Calculated properties

Within r²SCAN ΔSCF on HSE06 geometries, an added Al atom (bonded to 5 O at 1.81 to 1.88 Å; 2.0 Å into the orthorhombic Hf0.5Zr0.5O2 from the interface) at an O vacancy with 2 Al in place of Zr and Hf beside it (charge -2; 0.8 Å into the orthorhombic Hf0.5Zr0.5O2 from the interface) in a stack of orthorhombic Hf0.5Zr0.5O2(100) on amorphous SiO2 (remark: atoms' shifts narrowly missed their lab check; one small model of the interface; the alloy is an ordered stand-in; includes a wider rearrangement of the stack; atoms move off their sites) is found to have a core-level Al 2p binding energy (from the valence band maximum of orthorhombic Hf0.5Zr0.5O2, calibrated to one measured line) of 72.08 eV.
Within r²SCAN ΔSCF, an Al atom (bonded to 4 O at 1.78 to 1.90 Å and 1 N at 1.95 Å; 2.4 Å into the amorphous Al2O3 from the electrode's outer plane) in a stack of amorphous Al2O3 between TaN(001) electrodes (remark: atoms' shifts narrowly missed their lab check; one small model of the interface; the stack has a lower, rebuilt form; the oxide's binding energies are probably too high) is found to have an Al 2p core-electron binding energy (CEBE) from the Fermi level, with one-line calibration to experiment of 75.92 eV.